Formula & Space group & Theory & Result \\
\hline
Cs3Bi3USe8 & R-3m & r2SCAN+rVV10 & volume 35.3 Å³/atom \\
BaCa2ZnSe4 & Cmcm & r2SCAN+rVV10 & volume 27.0 Å³/atom \\
CaSi(PO4)2 & P-3 & DFT (r2SCAN) & calculated least direct gap 7.08 eV \\
Tl2ErYS4 & P2/m & r2SCAN+rVV10 shifted to the HSE06 gap & refractive index at 589 nm (along b) 2.71; refractive index at 589 nm (along a) 2.71; refractive index at 589 nm (perpendicular to the ab plane) 2.82 \\
Sr2CaS3 & Immm & r2SCAN+rVV10 & shear modulus 38.1 GPa; Young's modulus 93.4 GPa; Poisson ratio 0.23; density 3.34 g/cm³; hydrostatic bulk modulus 56.8 GPa; universal anisotropy index 0.48 \\
Sb2SeS2 & Pnma & r2SCAN+rVV10 & mean Bader basin volume (Sb) 22.4 Å³; mean Bader basin volume (Se) 37.6 Å³; mean Bader basin volume (S) 28.6 Å³ \\
FeSnCl4 & P2_1/c & r2SCAN+U+rVV10 & mean Bader charge (Fe) 1.37 e; mean Bader charge (Sn) 1.37 e; mean Bader charge (Cl) -0.68 e \\
Sr3Fe2CmO8 & Amm2 & r2SCAN+U & volume 13.2 Å³/atom \\
Ti2IrPd & Fm-3m & DFT (r2SCAN) & mean Bader charge (Ti) 1.51 e; mean Bader charge (Ir) -1.98 e; mean Bader charge (Pd) -1.03 e \\
ScTiCu4Sn2 & P4/mmm & DFT (r2SCAN) & log moment slope with log volume 5.67; hydrostatic bulk modulus 116 GPa \\
Ba2MgPtAu & P4/nmm & DFT (r2SCAN) & wavelength (dip in reflectance) 620 nm; reflectance (dip in reflectance) 42 % \\
RhIn3 & Pnma & DFT (r2SCAN) & plasma frequency 3.89 eV; rms Fermi velocity 5.42 ×10⁵ m/s; resistivity times mean free path 19.3 ×10⁻¹⁶ Ω m²; lowest plasma frequency 3.80 eV; highest plasma frequency 4.01 eV; resistivity times mean free path along best axis 17.2 ×10⁻¹⁶ Ω m² \\
Cs4NpBr7 & C2/m & r2SCAN+U & electrons per atom (filled shells, Cs 5p) 6.0; band centre from the valence band top (filled shells, Cs 5p) -7.68 eV; electrons per atom (filled shells, Np 6d) 1.8; electrons per atom (filled shells, Np 5f) 4.2; band centre from the valence band top (filled shells, Np 5f) -0.41 eV; electrons per atom (filled shells, Br 4p) 5.6 \\
C2H12GaN2O11P3 & Cc & r2SCAN+rVV10 & nearest neighbours (H–O) 1.01 Å; nearest neighbours (N–H) 1.03 Å; nearest neighbours (H–C) 1.09 Å; nearest neighbours (P–O) 1.50 Å; nearest neighbours (Ga–O) 1.93 Å \\
Sr2Ir4GeAs3 & P-4m2 & DFT (r2SCAN) & width of hyperbolic range 0.00 eV; mean interband ε2 from 800 to 2500 nm 37 \\
K3CoBr6 & P2_1/c & r2SCAN+U+rVV10 & mean Bader charge (K) 0.85 e; mean Bader charge (Co) 1.27 e; mean Bader charge (Br) -0.63 e \\